At the r2SCAN+rVV10 level, a C atom (in C5H12CuNO; bonded to H, O and 2 C) of the adsorbed product of the step O-H* + Cu(dmap)2 → O-Cu(dmap)* + Hdmap (dmap = 1-dimethylamino-2-propoxo) on silanol-terminated SiO2 (α-cristobalite, (101) face) with 4.9 single ≡Si–OH sites per nm² (adsorbate coverage of 0.61 per nm²) (remark: the product may have lower forms) shows a bond length d(C-H) of 1.10 Å, a bond length d(C-O) of 1.41 Å, a carbon–carbon bond length of 1.52 Å and a vertical distance above the highest heavy atom of the adsorbate-free surface of 2.5 Å.

According to HSE06 on r2SCAN+rVV10 geometries, the tetragonal (P42/nmc) phase of Hf0.5Zr0.5O2 doped with Mg on 6.25% of cation sites, with 3.12% of the O sites vacant for charge compensation (film constrained in plane to the (111) net of the polar phase, biaxially strained by -2%, own lowest-energy orientation, alloy modeled by one Hf15Zr15Mg2O62 SQS) (remark: the same calculation in r2SCAN+rVV10 missed its lab check; the tetragonal cell is distorted, and is tetragonal only on average) has an energy relative to the polar orthorhombic Pca2_1 film of -18.2 meV per formula unit.

According to B3LYP-D4/C-PCM, the transition state in the aqueous cleavage of the Ge-H bond of Ge(SiH3)3-H (a cluster model of SiGe) by F⁻ with NH4⁺ (3 further explicit waters, etchant at 1 mol/L, its parts already together, direct path with no adduct; at this point: Ge-F forms, Ge-H breaks and H transfer) has a length of the Ge–H bond to the leaving group of 2.007 Å, an imaginary frequency (absolute value) of 460 1/cm, a length of the partially formed Ge-F bond of 2.004 Å and an angle between the forming bond and the leaving-group bond of 177 degrees.

According to HSE06, tetragonal (P42/nmc) Hf0.75Zr0.25O2 with Sc on 12.5% of the cation sites and compensating vacancies on 3.12% of the O sites (stress-free, one quasi-random Hf21Zr7Sc4O62 cell) (remark: not checked against measurements; the tetragonal cell is distorted, and is tetragonal only on average) has a one third of the trace of the optical dielectric tensor of 4.44.

According to HSE06, nitrogen vacancy near the interface of (1-100)-oriented GaN with SiO2 (0.5 Å deep in GaN from interface 1, site coordinated by 3 Ga and 1 Si) (remark: one site in one model; the carrier is trapped on other atoms nearby; this method missed its lab check) has an A_iso(69Ga) of the atom with the highest spin population, q = 0 of 3633.2 MHz.

At the r2SCAN on r2SCAN+rVV10 geometries level, a Ta atom (bonded to 5 Cl, and to O of the surface) of intact adsorbed TaCl5 on OH- and NH-covered beta-phase Si3N4(0001) (6.0 and 6.0 per nm², respectively) (adsorbate coverage of 0.67 per nm²) (remark: the surface is metastable, as it has a lower form; a bond of the surface opens; less sure, as electrons probably drifted into a level that the hole pulls down) shows a q_Bader(Ta) with the core hole (hole charge included) of 2.35 e and a screening electrons gained by the adsorbate with the core hole (Bader count, which overstates charge transfer) of 0.30.

According to RPBE//rev-vdW-DF2, the reaction Ir(CH2CHCHCH2)(Cp)* → Ir(CH2CHCHCH2)* + (Cp)* on Ir(211) precovered with 7.7 NH per nm² (surface cell area 1.82 nm²) (remark: the reactant is unbound in this method, so this means little) has an activation energy (E_a) relative to the adsorbed reactant state of 2.08 eV.

According to r2SCAN with half a core hole, an O atom (neighbours Ga at 1.89 Å (which has 4 O), Zn at 1.97 Å (3 O), Zn at 2.06 Å (4 O), Zn at 2.28 Å (5 O); 2.22 Å from the defect) at an O vacancy (charge +2; the missing O was bonded to 4 Zn; nearest metals Zn at 2.1 Å, Zn at 2.4 Å, Zn at 2.6 Å, Zn at 3.0 Å and Ga at 3.2 Å) in amorphous Ga-Zn oxide (Ga:Zn = 1:5) (remark: such values missed their lab check; a learned potential made the glass; includes a lasting rearrangement of the glass) has an O K-edge absorption onset shift relative to the same atom without the defect of -0.28 eV and an O K-edge absorption centroid shift relative to the same atom without the defect of -0.36 eV.

According to DLPNO-CCSD(T)/CBS//B3LYP-D4 plus ωB97M-V/SMD solvation, water-induced Si–Si bond scission in the Si(SiH3)F2-SiH3 cluster model of silicon in aqueous solution (+4 explicit H2O, pure H2O, associative) (remark: this method missed its lab check; the change with temperature is unreliable) has a log10(k_Eyring/s⁻¹) per bond at 80 °C in pure water of -1.9 and a log10(k_Eyring/s⁻¹) per bond at 160 °C in pure water of -0.9.

At the RPBE on rescaled r2SCAN geometries level, interstitial Br in W (Pm-3n) (under 1 bar of Br2, if no compound forms) (remark: not checked against measurements) shows a log₁₀ solubility of Br (Br/host atomic ratio) at 100 °C of -128.4, a log₁₀ solubility of Br (Br/host atomic ratio) at 400 °C of -73.6 and a log₁₀ solubility of Br (Br/host atomic ratio) at 800 °C of -48.1.

At the r2SCAN on r2SCAN+rVV10 geometries level, substitutional W_Hf defect at the (100) 180° domain wall of Pca2_1 HfO2 (tetragonal mode preserved across the wall, polar layers in registry, charge state +2, defect at (0, 0, 0) in the nonpolar parent cell, one defect per 51 Å² of wall, wall motion with O remaining inside its cation tetrahedron) (remark: not checked against measurements; the fixed cell favours places midway through a step; depends on the cell's width; uncorrected for its images' field, which can attract the wall) shows a barrier to the wall stepping through the defect in the more favorable direction of 0.546 eV, an energy barrier for the domain wall to step through the defect in the harder direction of 0.552 eV, a highest overall energy barrier for domain-wall motion past the defect in the easier direction of 0.546 eV and a highest overall energy barrier for domain-wall motion past the defect in the harder direction of 0.552 eV.

According to DD-r2SCAN, the vacancy-Ti pair (Va_O–Ti_Hf) in monoclinic hafnium oxide (4-coordinate O site, mean O–Hf bond length 2.20 Å, spin-only moments 1 μB (charge -1) and 2 μB (charge -2)) has a mass-weighted displacement ΔQ between charge states -1 and -2 of 1.65 amu^½ Å and a max. atomic displacement, -1/-2 of 0.15 Å.

According to r²SCAN, the recoil ejection of AlF2 from the surface of reconstructed amorphous Al2O3 with OH, plus 1.8 HF per nm² (surface-normal impulse toward the vacuum on all of AlF2, linked to the slab by 2 Al–O bonds, its Al located 1.68 Å below the uppermost atom, 1.11 nm² cell at 0 K) (remark: not checked against measurements; a learned potential made the glass) has an energy cost of removing a neutral AlF2 group with both fragment and surface held rigid of 8.37 eV.

At the optB88-vdW//rev-vdW-DF2 level, SiH2Cl2* → SiHCl2* + H* on Ru/Si-terminated RuSi(110) (CsCl-type) with 14.4 Si per nm² already adsorbed (surface cell area 0.97 nm²) (remark: the same calculation in rev-vdW-DF2 missed its lab check on clean surfaces' barriers; it binds differently on the clean surface) shows a difference in gas-referenced transition-state energy between the covered and clean surfaces (covered − clean) of 1.53 eV.

According to PBEsol ΔSCF on r2SCAN+rVV10 geometries, a surface Zr atom (bonded to 8 O; 1.9 Å below the adsorbate-free surface's top heavy atom) beside intact adsorbed CF3COOH on hydroxylated monoclinic ZrO2(-111), with 4.5 bridging OH per nm² (coverage 0.75 per nm²) (remark: its lab check passed, but had no case like this; at best metastable, as a reacted form is lower; a bond of the surface opens; less sure for a transition metal in a compound) has a binding energy offset of the zirconium 3d5/2 photoemission peak from the substrate's own peak of 0.19 eV.

According to B3LYP-D4/C-PCM, transition state 3 along the aqueous-phase H2O2 oxidation pathway of the In-P bond in cluster In(OH)2(H2O)-PH2, representing InP (3 further explicit waters, etchant at 1 mol/L, multistep oxidation; at this point: In-O forms and 2 H transfers) has a length of the In–P bond to the leaving group of 2.556 Å, an imaginary frequency (absolute value) of 435 1/cm, a length of the partially formed In-O bond of 2.552 Å and an angle between the forming bond and the leaving-group bond of 76 degrees.